Na2PtH6 (Fm-3m): theory against experiment

### Lattice constant a
| source | value | notes |
|---|---|---|
| r2SCAN | 7.246 Å | calculated |
| PBEsol | 7.236 Å | calculated |
| experiment | 7.34 Å | - |